crystal; symmetry; case; theory; remark; result
TiVO4; Pmn2_1, orthorhombic; -; TM; -; net magnetization 0.2 Bohr magnetons per atom
PdSnSe4; C2/m, monoclinic; started as C2/m; HSE06 hybrid DFT; doubtful: it includes the strain energy of another functional's geometry; ΔHf -0.4 eV per atom
Co2PtPd; P4/mmm; -; DFT-LDA; -; "electronic density of states near the Fermi level (within about 0.2 eV) 1.165 states/eV per atom; DOS spin polarization near EF -66.44 %; shear modulus (VRH average) 123.4 GPa; VRH-averaged elastic modulus E 318.4 GPa; C11 468.8 GPa; C12 116.9 GPa"
MgNbCu2; Fm-3m; -; HSE06 hybrid DFT; -; calculated energy band gap 0.0 eV
ZrTi3O8; Cm, monoclinic; -; DFT (PBEsol); -; mean atomic volume 13 Å3/atom
CdPd5Zn2; P4/mmm, tetragonal; -; DFT (PBEsol); -; "electronic density of states near the Fermi level (within about 0.4 eV) 0.412 states/eV per atom; energy difference ΔE with respect to the I4/mmm ordered configuration -26.24 meV per atom"
Mn3FeB3C; Pm, monoclinic; +1.6% biaxial strain in the (001) plane; r2SCAN meta-GGA; -; "electronic density of states near the Fermi level (within about 0.2 eV) 0.428 states/eV per atom; DOS spin polarization near EF -4.54 %; highest spin magnetic moment among all atomic sites 2.503 μ_B"
Mn2Co3Au3; Pmmm, orthorhombic; -; HSE06 hybrid DFT; doubtful: it relaxed to a cell whose proportions differ from the given one's by over 8%; "electronic density of states near the Fermi level (within about 0.2 eV) 0.284 states/eV per atom; DOS spin polarization near EF -20.22 %; highest spin magnetic moment among all atomic sites 4.323 μ_B"